Computed values

r²SCAN gives the (01-15) surface of MoB3 (space group R-3m) a vacuum work function of 4.21 eV. r²SCAN gives the (023) surface of Zr4GaN2 (space group Cmcm) a vacuum work function of 3.38 eV. r²SCAN gives a (100) slab of ε-Au3In a vacuum work function of 4.82 eV. r²SCAN predicts that a (001) slab of orthorhombic NdRhCu (space group No. 74) has a vacuum work function of 3.26 eV. r²SCAN gives the (201) surface of Ca2SnGe2 (space group P4/mbm) a vacuum work function of 3.61 eV. r²SCAN gives the (201) surface of Ta3Si2 (space group P4/mbm) a vacuum work function of 4.50 eV. r²SCAN+rVV10 predicts that the (21-30) surface of CaCu5-type SrCu5 (space group P6/mmm) has a vacuum work function of 3.29 eV. GGA-PBEsol gives a (112) slab of tetragonal ScTi2Al5 (space group No. 123) a vacuum work function of 4.21 eV. r²SCAN gives the (02-1) surface of Ag3Au2 (space group P-1) a vacuum work function of 4.68 eV. r²SCAN gives a (011) slab of orthorhombic ScFe2Si2 (space group No. 57) a vacuum work function of 4.18 eV. r²SCAN predicts that a (110) slab of tetragonal Li2SrAg2 (space group No. 139) has a vacuum work function of 3.02 eV. r²SCAN gives a (301) slab of tetragonal VAu4 (space group No. 87) a vacuum work function of 4.46 eV.